Calculated properties

1T-vanadium disulfide (P3̄m1), lattice fixed to that of VSe₂
functional: DFT-LDA
remark: doubtful
net magnetization: 0.01 μ_B/atom

Ru₃Ni (Pmmm)
functional: GGA-PBEsol
longest Ni–X distance (X = first-shell neighbor): 2.641 Å

HfSi₅N₈ (R3̄m), lattice fixed to that of GeSi₅N₈
functional: GGA-PBEsol
average distance from each atom to its closest neighbor: 1.798 Å
average nearest-neighbor distance at the 6-coordinate Hf site: 2.039 Å

Mn₂CoAgSb₂ (R3m), -1% uniaxial strain parallel to [112̄0]
functional: vdW-DF-C09
DOS within ~0.2 eV of EF: 0.340 states/eV per atom
spin polarization ratio near the Fermi energy: 74.42 %
largest on-site spin moment: 4.045 μ_B